{"compound": "amorphous ternary oxide containing gallium and zinc in a mole ratio of 2 to 1", "system": "O atom (of those within 4 Å) whose 1s level changes most at an O vacancy holding one H (charge +1)", "method": "HSE06 ΔSCF on r²SCAN geometries", "remark": "not checked against measurements; a learned potential made the glass; without the cell's charged background, about 0.2 eV higher per unit of positive charge; some sites include a lasting rearrangement of the glass", "O 1s BE shift vs. the defect-free film's O mean (average of 6 sites) [eV]": 0.40, "O 1s core-level shift (CLS) from the mean O 1s BE of the defect-free film, minimum across 6 sites [eV]": -0.69, "shift in O 1s core-electron binding energy (ΔCEBE) from the O average of the film without defects, maximum of 6 sites [eV]": 1.22}
{"compound": "clean Cu(111) surface", "system": "reaction [C4H9S]* + Hf(OiPr)4 → OiPr* + [C4H9S]Hf(OiPr)3 (Hf(OiPr)4 = tetraisopropoxohafnium) at a full inhibitor layer of butanethiol (bound by BuSH → C4H9S* + ½ H2; 6.1 per nm²), less one molecule per cell,, 1.48 nm² periodic slab, gas held at 10 Pa", "method": "transition-state theory on rev-vdW-DF2//r²SCAN+rVV10", "remark": "not checked against measurements; a higher saddle may lie on the way; a surface atom is drawn up, over an unknown barrier; an inhibitor lifts off the surface, over an unknown barrier; from a constrained structure, not a true saddle; the separated products may be too high; the true top may be higher; with estimated vibrations", "log10 of net reaction events per site per second at 150 °C, disregarding competing reactions": -29.8, "log10 of net reaction events per site per second at 250 °C, disregarding competing reactions": -24.9, "log10 of net reaction events per site per second at 350 °C, disregarding competing reactions": -21.5}
{"compound": "gas-phase ion-pair formation e⁻ + GaEt2Cl → GaEtCl⁻ + C2H5⁺ + e⁻", "method": "ωB97M-V//ωB97X-D3(BJ)", "remark": "not checked against measurements", "thermochemical threshold at 0 K [eV]": 9.05}
{"compound": "alpha-quartz SiO2", "space_group": "P3221", "system": "Pt on Si's site, net spin 1 μB at charge +1 and 2 μB at charge 0", "method": "HISS", "remark": "the spin is unsure; a lower electronic state was found; from an extrapolated curve; such barriers missed their lab check, and real ones can be far lower", "classical barrier to hole trapping by the defect in charge state 0, from configuration-coordinate curves [eV]": 0.11}